Relaxed structures from a DFT study of SiH4 adsorbed on Si-terminated CoSi2(111) precovered with 1.8 PF3 per nm²

They can include metastable forms and reference structures, such as a clean host or a free molecule. Learned potentials proposed many of the starting structures, and made any amorphous part.

A slab (Co36F6H4P2Si73), relaxed in rev-vdW-DF2 with the first 54 atoms held:
121
Lattice="11.3475 0 0 -5.6737 9.8272 0 0 0 30" pbc="T T F"
Si 0 2.184 6
Si 3.783 2.184 6
Si 7.565 2.184 6
Si -1.891 5.46 6
Si 1.891 5.46 6
Si 5.674 5.46 6
Si -3.782 8.735 6
Si 0 8.735 6
Si 3.783 8.735 6
Co 1.891 1.092 6.772
Co 5.674 1.092 6.772
Co 9.456 1.092 6.772
Co 0 4.368 6.772
Co 3.783 4.368 6.772
Co 7.565 4.368 6.772
Co -1.891 7.643 6.772
Co 1.891 7.643 6.772
Co 5.674 7.643 6.772
Si 0 0 7.544
Si 3.783 0 7.544
Si 7.565 0 7.544
Si -1.891 3.276 7.544
Si 1.891 3.276 7.544
Si 5.674 3.276 7.544
Si -3.783 6.552 7.544
Si 0 6.552 7.544
Si 3.783 6.552 7.544
Si 1.891 1.092 9.088
Si 5.674 1.092 9.088
Si 9.456 1.092 9.088
Si 0 4.368 9.088
Si 3.783 4.368 9.088
Si 7.565 4.368 9.088
Si -1.891 7.643 9.088
Si 1.891 7.643 9.088
Si 5.674 7.643 9.088
Co 0 0 9.861
Co 3.783 0 9.861
Co 7.565 0 9.861
Co -1.891 3.276 9.861
Co 1.891 3.276 9.861
Co 5.674 3.276 9.861
Co -3.783 6.552 9.861
Co 0 6.552 9.861
Co 3.783 6.552 9.861
Si 0 2.184 10.633
Si 3.783 2.184 10.633
Si 7.565 2.184 10.633
Si -1.891 5.46 10.633
Si 1.891 5.46 10.633
Si 5.674 5.46 10.633
Si -3.782 8.735 10.633
Si 0 8.735 10.633
Si 3.783 8.735 10.633
Si 0.013 0.018 12.187
Si 1.923 3.258 12.186
Si 5.685 3.268 12.174
Si 9.448 3.258 12.186
Si -3.75 6.532 12.188
Si 3.774 6.53 12.187
Si 0.012 6.566 12.186
Si -1.878 9.821 12.174
Si 1.906 9.819 12.173
Co 5.686 5.451 12.917
Co -3.769 8.728 12.915
Co 3.795 8.727 12.915
Co 0.011 2.211 12.961
Co 3.819 2.164 12.961
Co 7.55 2.161 12.963
Co -1.853 5.436 12.962
Co 1.874 5.437 12.964
Co 0.013 8.759 12.962
Si 1.901 1.087 13.693
Si 9.463 1.086 13.693
Si 3.792 4.362 13.697
Si 7.571 4.362 13.696
Si -1.882 7.64 13.692
Si 1.9 7.64 13.696
Si 5.682 7.638 13.678
Si 5.679 1.088 13.762
Si 0.007 4.364 13.789
Si 5.674 5.486 15.206
Si -3.804 8.721 15.205
Si 3.805 8.721 15.205
Si -0.002 2.208 15.274
Si 3.834 2.155 15.263
Si 7.511 2.155 15.266
Si -1.871 5.447 15.274
Si 1.872 5.449 15.278
Si 0 8.794 15.265
Co 1.89 1.093 15.988
Co 9.453 1.094 15.989
Co 3.781 4.369 15.996
Co 7.564 4.368 15.994
Co -1.891 7.643 15.987
Co 1.89 7.645 15.994
Co 5.674 7.645 15.996
Co 5.669 1.092 16.396
Co -0.002 4.368 16.397
Si 1.979 3.224 16.648
Si 9.362 3.222 16.647
Si -0.003 6.659 16.648
Si 5.671 3.395 16.673
Si 3.789 6.56 16.675
Si 7.555 6.558 16.67
Si -1.998 9.768 16.667
Si 1.99 9.771 16.673
Si 5.669 9.822 16.662
P 5.657 1.088 18.464
P -0.008 4.368 18.466
H -3.572 8.674 19.246
F 4.469 1.768 19.259
F 6.837 1.77 19.268
F -0.007 2.998 19.258
F -1.194 5.05 19.261
F 1.176 5.051 19.262
F -0.018 9.545 19.257
H 5.541 9.536 19.677
H 6.032 7.185 20.072
Si -4.766 8.569 20.138
H -4.37 8.893 21.538

A slab (Co36F6H4P2Si73), relaxed in rev-vdW-DF2 with the first 54 atoms held:
121
Lattice="11.3475 0 0 -5.6737 9.8272 0 0 0 30" pbc="T T F"
Si 0 2.184 6
Si 3.783 2.184 6
Si 7.565 2.184 6
Si -1.891 5.46 6
Si 1.891 5.46 6
Si 5.674 5.46 6
Si -3.782 8.735 6
Si 0 8.735 6
Si 3.783 8.735 6
Co 1.891 1.092 6.772
Co 5.674 1.092 6.772
Co 9.456 1.092 6.772
Co 0 4.368 6.772
Co 3.783 4.368 6.772
Co 7.565 4.368 6.772
Co -1.891 7.643 6.772
Co 1.891 7.643 6.772
Co 5.674 7.643 6.772
Si 0 0 7.544
Si 3.783 0 7.544
Si 7.565 0 7.544
Si -1.891 3.276 7.544
Si 1.891 3.276 7.544
Si 5.674 3.276 7.544
Si -3.783 6.552 7.544
Si 0 6.552 7.544
Si 3.783 6.552 7.544
Si 1.891 1.092 9.088
Si 5.674 1.092 9.088
Si 9.456 1.092 9.088
Si 0 4.368 9.088
Si 3.783 4.368 9.088
Si 7.565 4.368 9.088
Si -1.891 7.643 9.088
Si 1.891 7.643 9.088
Si 5.674 7.643 9.088
Co 0 0 9.861
Co 3.783 0 9.861
Co 7.565 0 9.861
Co -1.891 3.276 9.861
Co 1.891 3.276 9.861
Co 5.674 3.276 9.861
Co -3.783 6.552 9.861
Co 0 6.552 9.861
Co 3.783 6.552 9.861
Si 0 2.184 10.633
Si 3.783 2.184 10.633
Si 7.565 2.184 10.633
Si -1.891 5.46 10.633
Si 1.891 5.46 10.633
Si 5.674 5.46 10.633
Si -3.782 8.735 10.633
Si 0 8.735 10.633
Si 3.783 8.735 10.633
Si 0.013 0.018 12.187
Si 1.922 3.259 12.186
Si 5.685 3.269 12.174
Si 9.448 3.259 12.186
Si -3.75 6.533 12.188
Si 3.773 6.531 12.187
Si 0.012 6.566 12.186
Si -1.878 9.822 12.174
Si 1.905 9.82 12.174
Co 5.686 5.452 12.916
Co -3.769 8.729 12.915
Co 3.795 8.728 12.915
Co 0.011 2.212 12.962
Co 3.819 2.164 12.962
Co 7.549 2.162 12.963
Co -1.853 5.437 12.962
Co 1.874 5.437 12.964
Co 0.013 8.76 12.963
Si 1.9 1.088 13.693
Si 9.463 1.087 13.694
Si 3.791 4.363 13.697
Si 7.571 4.362 13.695
Si -1.883 7.641 13.692
Si 1.9 7.641 13.696
Si 5.681 7.639 13.678
Si 5.678 1.089 13.762
Si 0.006 4.365 13.789
Si 5.673 5.487 15.206
Si -3.805 8.723 15.205
Si 3.804 8.722 15.205
Si -0.002 2.209 15.274
Si 3.833 2.156 15.264
Si 7.511 2.156 15.266
Si -1.871 5.448 15.274
Si 1.871 5.451 15.278
Si 0 8.796 15.265
Co 1.889 1.095 15.989
Co 9.452 1.095 15.99
Co 3.781 4.37 15.995
Co 7.563 4.369 15.993
Co -1.892 7.644 15.987
Co 1.889 7.646 15.994
Co 5.673 7.646 15.994
Co 5.669 1.094 16.396
Co -0.003 4.369 16.397
Si 1.978 3.225 16.648
Si 9.361 3.224 16.647
Si -0.003 6.66 16.648
Si 5.671 3.396 16.672
Si 3.789 6.561 16.674
Si 7.554 6.56 16.669
Si -1.999 9.769 16.668
Si 1.989 9.772 16.673
Si 5.668 9.823 16.663
P 5.656 1.093 18.464
P -0.008 4.37 18.466
F 4.469 1.776 19.257
F 6.837 1.774 19.268
F -0.008 3.001 19.259
F -1.194 5.053 19.261
F 1.176 5.054 19.262
H -3.636 8.682 19.251
F -0.023 9.551 19.259
H 5.413 9.338 19.713
H 6.091 7.016 19.985
Si -4.819 8.435 20.128
H -4.452 8.714 21.545

A slab (Co36F6H4P2Si73), relaxed in rev-vdW-DF2 with the first 54 atoms held:
121
Lattice="11.3475 0 0 -5.6737 9.8272 0 0 0 30" pbc="T T F"
Si 0 2.184 6
Si 3.783 2.184 6
Si 7.565 2.184 6
Si -1.891 5.46 6
Si 1.891 5.46 6
Si 5.674 5.46 6
Si -3.782 8.735 6
Si 0 8.735 6
Si 3.783 8.735 6
Co 1.891 1.092 6.772
Co 5.674 1.092 6.772
Co 9.456 1.092 6.772
Co 0 4.368 6.772
Co 3.783 4.368 6.772
Co 7.565 4.368 6.772
Co -1.891 7.643 6.772
Co 1.891 7.643 6.772
Co 5.674 7.643 6.772
Si 0 0 7.544
Si 3.783 0 7.544
Si 7.565 0 7.544
Si -1.891 3.276 7.544
Si 1.891 3.276 7.544
Si 5.674 3.276 7.544
Si -3.783 6.552 7.544
Si 0 6.552 7.544
Si 3.783 6.552 7.544
Si 1.891 1.092 9.088
Si 5.674 1.092 9.088
Si 9.456 1.092 9.088
Si 0 4.368 9.088
Si 3.783 4.368 9.088
Si 7.565 4.368 9.088
Si -1.891 7.643 9.088
Si 1.891 7.643 9.088
Si 5.674 7.643 9.088
Co 0 0 9.861
Co 3.783 0 9.861
Co 7.565 0 9.861
Co -1.891 3.276 9.861
Co 1.891 3.276 9.861
Co 5.674 3.276 9.861
Co -3.783 6.552 9.861
Co 0 6.552 9.861
Co 3.783 6.552 9.861
Si 0 2.184 10.633
Si 3.783 2.184 10.633
Si 7.565 2.184 10.633
Si -1.891 5.46 10.633
Si 1.891 5.46 10.633
Si 5.674 5.46 10.633
Si -3.782 8.735 10.633
Si 0 8.735 10.633
Si 3.783 8.735 10.633
Si 0.011 0.015 12.186
Si -1.878 3.269 12.174
Si 1.905 3.268 12.174
Si 5.688 3.293 12.187
Si -3.751 6.533 12.186
Si 0.011 6.544 12.174
Si 3.776 6.535 12.186
Si -1.9 9.806 12.187
Si 1.925 9.809 12.188
Co 3.796 2.176 12.915
Co 7.579 2.177 12.916
Co 0.013 8.728 12.915
Co 0.012 2.208 12.963
Co -1.855 5.438 12.962
Co 1.876 5.438 12.962
Co 5.686 5.486 12.962
Co -3.8 8.712 12.962
Co 3.821 8.713 12.963
Si 1.9 1.088 13.694
Si 5.682 1.087 13.678
Si 9.465 1.089 13.696
Si 3.79 4.362 13.691
Si 7.575 4.363 13.697
Si -1.882 7.638 13.694
Si 1.898 7.638 13.695
Si 0.006 4.364 13.762
Si 5.68 7.64 13.789
Si 3.807 2.172 15.206
Si 7.543 2.17 15.206
Si 0.003 8.762 15.204
Si -0.001 2.242 15.266
Si -1.84 5.43 15.264
Si 1.839 5.432 15.264
Si 5.673 5.482 15.275
Si -3.804 8.724 15.275
Si 3.803 8.724 15.276
Co 1.89 1.093 15.992
Co 5.673 1.093 15.995
Co 9.456 1.092 15.994
Co 3.779 4.37 15.986
Co 7.564 4.369 15.994
Co -1.892 7.644 15.991
Co 1.891 7.645 15.993
Co -0.002 4.37 16.394
Co 5.673 7.644 16.396
Si -3.694 6.502 16.647
Si 3.688 6.498 16.646
Si 3.789 0.005 16.663
Si 7.552 0.008 16.675
Si 0 0.108 16.651
Si 1.99 3.22 16.668
Si 9.352 3.219 16.67
Si 5.668 3.268 16.673
Si -0.002 6.673 16.67
P -0.009 4.373 18.461
P 5.664 7.638 18.465
H 3.659 2.478 19.305
F -0.031 3.005 19.258
F 1.185 5.037 19.262
F -1.184 5.074 19.258
F 5.653 6.267 19.254
F -4.493 8.309 19.263
F 4.485 8.329 19.262
H 3.857 0.071 19.59
Si 3.373 1.335 20.223
H 1.907 1.237 20.459
H 4.088 1.545 21.514

A slab (Co36F6H4P2Si73), relaxed in rev-vdW-DF2 with the first 54 atoms held:
121
Lattice="11.3475 0 0 -5.6737 9.8272 0 0 0 30" pbc="T T F"
Si 0 2.184 6
Si 3.783 2.184 6
Si 7.565 2.184 6
Si -1.891 5.46 6
Si 1.891 5.46 6
Si 5.674 5.46 6
Si -3.782 8.735 6
Si 0 8.735 6
Si 3.783 8.735 6
Co 1.891 1.092 6.772
Co 5.674 1.092 6.772
Co 9.456 1.092 6.772
Co 0 4.368 6.772
Co 3.783 4.368 6.772
Co 7.565 4.368 6.772
Co -1.891 7.643 6.772
Co 1.891 7.643 6.772
Co 5.674 7.643 6.772
Si 0 0 7.544
Si 3.783 0 7.544
Si 7.565 0 7.544
Si -1.891 3.276 7.544
Si 1.891 3.276 7.544
Si 5.674 3.276 7.544
Si -3.783 6.552 7.544
Si 0 6.552 7.544
Si 3.783 6.552 7.544
Si 1.891 1.092 9.088
Si 5.674 1.092 9.088
Si 9.456 1.092 9.088
Si 0 4.368 9.088
Si 3.783 4.368 9.088
Si 7.565 4.368 9.088
Si -1.891 7.643 9.088
Si 1.891 7.643 9.088
Si 5.674 7.643 9.088
Co 0 0 9.861
Co 3.783 0 9.861
Co 7.565 0 9.861
Co -1.891 3.276 9.861
Co 1.891 3.276 9.861
Co 5.674 3.276 9.861
Co -3.783 6.552 9.861
Co 0 6.552 9.861
Co 3.783 6.552 9.861
Si 0 2.184 10.633
Si 3.783 2.184 10.633
Si 7.565 2.184 10.633
Si -1.891 5.46 10.633
Si 1.891 5.46 10.633
Si 5.674 5.46 10.633
Si -3.782 8.735 10.633
Si 0 8.735 10.633
Si 3.783 8.735 10.633
Si 1.924 3.257 12.188
Si 5.685 3.291 12.186
Si 9.447 3.255 12.187
Si -3.769 6.544 12.174
Si 3.796 6.546 12.174
Si 0.014 6.57 12.187
Si -5.662 9.818 12.174
Si -1.898 9.81 12.186
Si 1.923 9.809 12.186
Co 0.013 2.174 12.915
Co -1.88 5.453 12.914
Co 1.906 5.454 12.915
Co 3.821 2.162 12.963
Co 7.547 2.16 12.963
Co 5.686 5.483 12.964
Co -3.797 8.713 12.964
Co 3.819 8.714 12.963
Co 0.011 8.762 12.963
Si 1.898 1.086 13.696
Si 9.465 1.086 13.696
Si 0.008 4.363 13.672
Si 3.791 4.365 13.696
Si 7.573 4.364 13.695
Si -1.884 7.638 13.694
Si 1.9 7.639 13.696
Si 5.68 1.088 13.789
Si 5.679 7.64 13.763
Si 0 2.209 15.204
Si -1.87 5.447 15.204
Si 1.869 5.447 15.204
Si 3.802 2.172 15.275
Si 7.545 2.174 15.276
Si 5.672 5.52 15.267
Si -3.835 8.706 15.267
Si 3.834 8.706 15.265
Si -0.001 8.758 15.276
Co 1.89 1.093 15.994
Co 9.454 1.093 15.994
Co -0.002 4.369 15.983
Co 3.781 4.368 15.994
Co 7.562 4.37 15.992
Co -1.895 7.645 15.991
Co 1.889 7.645 15.994
Co 5.671 1.093 16.398
Co 5.671 7.645 16.397
Si 5.671 3.384 16.648
Si -1.986 9.775 16.648
Si 1.978 9.777 16.648
Si -0.003 0.121 16.673
Si -1.885 3.284 16.666
Si 1.877 3.284 16.669
Si -3.684 6.494 16.674
Si -0.005 6.543 16.665
Si 3.676 6.494 16.673
P 5.666 1.096 18.466
P 5.667 7.646 18.465
F 4.479 1.778 19.26
F 6.849 1.783 19.261
F 5.663 6.279 19.262
F -4.495 8.327 19.263
F 4.484 8.332 19.262
F -0.005 9.555 19.261
H 1.178 5.144 19.613
H -1.257 5.212 19.572
H -0.1 3.071 19.66
Si -0.067 4.492 20.116
H -0.091 4.541 21.606

A slab (Co36F6P2Si72), relaxed in rev-vdW-DF2 with the first 54 atoms held:
116
Lattice="11.3475 0 0 -5.6737 9.8272 0 0 0 30" pbc="T T F"
Si 0 2.184 6
Si 3.783 2.184 6
Si 7.565 2.184 6
Si -1.891 5.46 6
Si 1.891 5.46 6
Si 5.674 5.46 6
Si -3.782 8.735 6
Si 0 8.735 6
Si 3.783 8.735 6
Co 1.891 1.092 6.772
Co 5.674 1.092 6.772
Co 9.456 1.092 6.772
Co 0 4.368 6.772
Co 3.783 4.368 6.772
Co 7.565 4.368 6.772
Co -1.891 7.643 6.772
Co 1.891 7.643 6.772
Co 5.674 7.643 6.772
Si 0 0 7.544
Si 3.783 0 7.544
Si 7.565 0 7.544
Si -1.891 3.276 7.544
Si 1.891 3.276 7.544
Si 5.674 3.276 7.544
Si -3.783 6.552 7.544
Si 0 6.552 7.544
Si 3.783 6.552 7.544
Si 1.891 1.092 9.088
Si 5.674 1.092 9.088
Si 9.456 1.092 9.088
Si 0 4.368 9.088
Si 3.783 4.368 9.088
Si 7.565 4.368 9.088
Si -1.891 7.643 9.088
Si 1.891 7.643 9.088
Si 5.674 7.643 9.088
Co 0 0 9.861
Co 3.783 0 9.861
Co 7.565 0 9.861
Co -1.891 3.276 9.861
Co 1.891 3.276 9.861
Co 5.674 3.276 9.861
Co -3.783 6.552 9.861
Co 0 6.552 9.861
Co 3.783 6.552 9.861
Si 0 2.184 10.633
Si 3.783 2.184 10.633
Si 7.565 2.184 10.633
Si -1.891 5.46 10.633
Si 1.891 5.46 10.633
Si 5.674 5.46 10.633
Si -3.782 8.735 10.633
Si 0 8.735 10.633
Si 3.783 8.735 10.633
Si 0.011 0.014 12.186
Si -1.879 3.269 12.174
Si 1.905 3.267 12.174
Si 5.687 3.293 12.187
Si -3.752 6.533 12.186
Si 0.011 6.544 12.174
Si 3.776 6.534 12.186
Si -1.9 9.806 12.187
Si 1.924 9.808 12.188
Co 3.796 2.175 12.916
Co 7.578 2.176 12.916
Co 0.012 8.727 12.916
Co 0.012 2.207 12.963
Co -1.855 5.438 12.961
Co 1.876 5.437 12.962
Co 5.685 5.486 12.962
Co -3.8 8.712 12.963
Co 3.821 8.713 12.962
Si 1.9 1.088 13.694
Si 5.682 1.087 13.68
Si 9.464 1.089 13.694
Si 3.789 4.361 13.694
Si 7.574 4.362 13.695
Si -1.883 7.637 13.695
Si 1.897 7.637 13.694
Si 0.005 4.364 13.762
Si 5.68 7.639 13.789
Si 3.806 2.169 15.205
Si 7.541 2.169 15.206
Si 0 8.762 15.205
Si -0.001 2.242 15.265
Si -1.841 5.429 15.263
Si 1.839 5.43 15.265
Si 5.672 5.48 15.275
Si -3.802 8.724 15.275
Si 3.802 8.723 15.274
Co 1.888 1.093 15.991
Co 5.672 1.092 15.999
Co 9.455 1.091 15.992
Co 3.779 4.368 15.99
Co 7.563 4.368 15.992
Co -1.893 7.643 15.992
Co 1.89 7.644 15.991
Co -0.003 4.369 16.392
Co 5.671 7.643 16.394
Si -0.002 0.106 16.646
Si -3.695 6.5 16.646
Si 3.687 6.498 16.645
Si 3.787 0.006 16.672
Si 7.553 0.006 16.674
Si 1.989 3.218 16.669
Si 9.351 3.217 16.668
Si 5.669 3.268 16.672
Si -0.003 6.67 16.668
P -0.008 4.371 18.46
P 5.664 7.641 18.464
F -0.018 3.004 19.256
F 1.179 5.047 19.257
F -1.189 5.063 19.255
F 5.658 6.27 19.253
F -4.496 8.318 19.26
F 4.481 8.328 19.258
